First-principles data

- monoclinic ZrO2 in P21/c, C on O's site next to Y on Zr's site, charge +2, spin 1/2, on the O site with 3 Zr at a mean 2.09 Å, about C1 symmetry, nucleus: Zr with 7 O at 2.10 to 2.23 Å, 2.93 Å from the atom with the most spin: hybrid DFT (HSE06) (remark: the isotropic part lacks core polarization) Zr-91 spin-dipolar hyperfine constant A$_{dip}$ (A∥ = A$_{iso}$ + 2A_dip) -2.20 MHz
- HZO in Pc, monoclinic, (N$_{O}$ + Ta$_{Hf}$) complex, polar orthorhombic phase, Hf and Zr in alternate (001) planes, charge -1, spin 1/2, on the O site with 2 Hf and 2 Zr at a mean 2.19 Å, about C1 symmetry, nucleus: Zr with 6 O at 2.07 to 2.28 Å and 1 N at 2.09 Å, 3.42 Å from the atom with the most spin: DD-PBE0 on HSE06 geometries (remark: hardly checked against measurements for such a metal; the isotropic part lacks core polarization) Zr-91 spin-dipolar hyperfine constant A$_{dip}$ (A∥ = A$_{iso}$ + 2A_dip) 0.61 MHz